Simulation summary

## α-quartz SiO2 (P3221), As on Si's site next to Zr on Si's site, charge +1
DFT (r2SCAN) results
Bader charge of one O atom 3.0 Å from the defect center (higher value of the 2 types at that distance): -1.33 e
Bader partial charge q on one oxygen atom lying 3.1 Å from the defect center: -1.43 e
Bader partial charge q on one silicon atom lying 3.4 Å from the defect center: 3.23 e
Bader partial charge q on one silicon atom lying 3.6 Å from the defect center: 3.22 e
Bader partial charge q on one silicon atom lying 3.9 Å from the defect center: 3.23 e
Bader partial charge q on one silicon atom lying 4.1 Å from the defect center: 3.22 e

## OH/Si(111) (1 ML, atop), surface O atom (bonded to Si, and to Mo of the adsorbate; 0.1 Å below the adsorbate-free surface's top heavy atom) beside the adsorbed product of the step O-H* + MoO2Cl2 → O-MoO2Cl* + HCl, adsorbed at an areal density of 0.87/nm²
r2SCAN on r2SCAN+rVV10 geometries results
remark: an idealized termination; the product may have lower forms; less sure, as electrons probably drifted into a level that the hole pulls down
Bader atomic charge q(O) in the core-hole final state, hole charge counted: -0.80 e

## cubic Y2O3 (Ia-3), vacancy of O, charge +2, atom: O with 4 Y at 2.17 to 2.50 Å, 2.9 Å from the defect
DFT (r2SCAN) results
ground-state Bader charge of O: -1.47 e
change in O Bader charge relative to the perfect crystal: 0.00 e

## beta-Ga₂O₃, complex formed by a vacancy on the Ga sublattice and Al incorporated on the Ga sublattice, charge -3, on the Ga site with 4 O at 1.84 to 1.87 Å, atom: O with 1 Al at 1.87 Å and 2 Ga at 1.91 Å, 1.8 Å from the defect
DFT (r2SCAN) results
ground-state Bader charge of O: -1.40 e
change in O Bader charge relative to the perfect crystal: -0.10 e